Bi4V2O11 (space group P-1, No. 2), Eu dopant on a Bi site, crystallographic site 2i, (x, y, z) = (0.25, 0.47, 0.66) by r2SCAN with HSE06 band edges → emission linewidth at 300 K for hole capture by the -1 charge state 0.45 eV
CdIn4As4Se (space group R3m), N on Se's site by HSE → (−/0) defect level above the top of the valence band 0.04 eV, (−/0) defect level below the bottom of the conduction band 0.39 eV
Ba2CoMoO6 (space group Fm-3m), (110) surface, ending in 2 O over Ba2CoMoO2 by r2SCAN+U → Δz of surface O (positive away from the slab center) -0.09 Å
bixbyite In2O3 (space group Ia-3), Mg on In's site next to a vacancy of In by HSE (remark: Mg_In–v_In(-4) may not be converged) → binding energy of the complex for Fermi level at the conduction band minimum (positive if bound) -1.04 eV
Hf2ZrPt4Sb4 (space group I-42m, No. 121), C dopant on a Sb site, 4e position (0, 0, 0.27), grown under conditions most conducive to this defect by r2SCAN with HSE06 band edges → formation energy (E_F = E_g/2) 5.97 eV
GaAlO3 (space group R32, No. 155), Cr dopant on a Ga site by HSE (remark: further charges may be stable) → PL FWHM (300 K, electron capture, initial charge +1) 0.80 eV
cuprite Cu2O, pair made of a Na dopant on a Cu site and a Mg dopant on a Cu site by r²SCAN (remark: the host may rearrange around Mg_Cu–Na_Cu(-1)) → (−/+) defect level above the top of the valence band 0.62 eV
Ag3SbSe2S2 (space group C2, No. 5), W dopant on a Sb site by r2SCAN+rVV10 with HSE06 band edges (remark: further charges may be stable) → (0/+) defect level above the top of the valence band 1.06 eV, (0/+) defect level below the bottom of the conduction band 0.02 eV
PNF2 (space group Cmc2_1, No. 36) by r2SCAN+rVV10 → minimum phosphorus–fluorine bond distance d_min 1.54 Å, minimum phosphorus–nitrogen bond distance d_min 1.55 Å
Pb0.5La0.5Se (space group Fm-3m, No. 225), randomly mixed alloy by r2SCAN+rVV10 (remark: The cell didn't keep the structure that is given, since its atoms moved up to 1.4 Å from their sites, so its values are those of a distorted form) → ⟨Pb–Se⟩ bond length 3.24 Å, ⟨La–Se⟩ bond length 3.08 Å
Ca2LaNbO6 (space group Pc, No. 7), La-on-Ca antisite defect, crystallographic site 2a located at 0, 0.19, 0 by r2SCAN with HSE06 band edges (remark: further charges may be stable) → E_ZPL (hole capture, initial charge 0) 4.22 eV, Franck-Condon shift d_FC for capture of a hole by a center of charge 0 0.94 eV, average phonon energy for hole capture in charge state 0 71 meV, lower bound on the HR factor for hole capture at charge 0 13.2, classical activation energy for non-radiative capture of a hole by the defect with charge 0 2.87 eV, emission maximum assuming radiative hole capture by a center of charge 0 3.28 eV
Ca2VN3 (001) surface (space group C2/c, No. 15), outermost layer N, subsurface Ca, from the bulk band edges by r²SCAN → ionisation energy 4.72 eV
Y2Co2Cu (001) surface (space group Immm, No. 71), outermost layer Y, subsurface Co2Cu by r²SCAN → tensile surface stress τ averaged over in-plane directions 2.2 N/m
wurtzite AlN (space group P6_3mc, No. 186), pair made of a Zr dopant on an Al site and a Hf dopant on an Al site by HSE → binding energy of the complex for Fermi level at the valence band maximum (positive if bound) -0.55 eV, binding energy of the complex for Fermi level in the middle of the gap (positive if bound) -0.55 eV, binding energy of the complex for Fermi level at the conduction band minimum (positive if bound) 1.42 eV, binding energy of the complex for neutral pair from neutral constituents (positive if bound) 1.25 eV
Ni2MnIn (100) surface (space group Fm-3m, No. 225), outermost layer a half-occupied layer of Ni, subsurface MnIn by r²SCAN → work function 4.01 eV
BiZn2VO6 (space group P-1), Li on Zn's site, site 2i at 0.28 0.39 0.67 by HSE → (0/+) defect level above the top of the valence band 0.76 eV, (0/+) defect level below the bottom of the conduction band 3.29 eV, (−/0) defect level above the top of the valence band 0.84 eV, (−/0) defect level below the bottom of the conduction band 3.21 eV
Ba2MgB6O12 (space group R-3, No. 148), neutral Mg-site vacancy, Mg-rich by r²SCAN → defect formation energy 11.06 eV
D023 TiAl3 (101) surface, outermost layer a half-occupied layer of Al, subsurface Al, Al and Ti by r²SCAN → tensile surface stress τ averaged over in-plane directions 2.1 N/m
SnIrS4 (space group C2/m, No. 12) by r2SCAN+rVV10 → mean atomic volume 20.4 Å3/atom
diamond (C), Co interstitial defect by r2SCAN with HSE06 band edges → (+/2+) defect level above the top of the valence band 0.02 eV, (+/2+) defect level below the bottom of the conduction band 5.28 eV, (0/+) defect level above the top of the valence band 2.17 eV, (0/+) defect level below the bottom of the conduction band 3.13 eV, (−/0) defect level above the top of the valence band 2.67 eV, (−/0) defect level below the bottom of the conduction band 2.63 eV
CaYPd4In2 (10-10) surface (space group P-6m2, No. 187), outermost layer CaPd2, subsurface YPd2 by r²SCAN → work function 3.41 eV
AgBiCr2O8 (space group I-4, No. 82), N dopant on an O site, Wyckoff position 8g (0.13, 0.74, 0.83), in equilibrium with the host's decomposition products by r2SCAN with HSE06 band edges (remark: By its imaginary polar vibration the perfect crystal would distort at 0 K, and these numbers are for the undistorted form) → energy of formation for net charge +3 with the electron chemical potential at the VBM 0.43 eV, energy of formation for net charge +2 with the electron chemical potential at the VBM 1.37 eV, energy of formation for net charge 0 with the electron chemical potential at the VBM 4.71 eV, energy of formation for net charge -1 with the electron chemical potential at the VBM 5.70 eV
CaZn2Al2 (001) surface (space group I4/mmm, No. 139), outermost layer a half-occupied layer of Ca, subsurface Zn by r²SCAN → Δz of surface Ca (positive away from the slab center) -0.34 Å
ordered Sb2Se1.5S1.5 (space group Pmc2_1, No. 26), F dopant on a S site, Wyckoff 2b, (x, y, z) = (0.5, 0.45, 0.27) by HSE → (−/+) defect level above the top of the valence band 1.32 eV, (−/+) defect level below the bottom of the conduction band 0.17 eV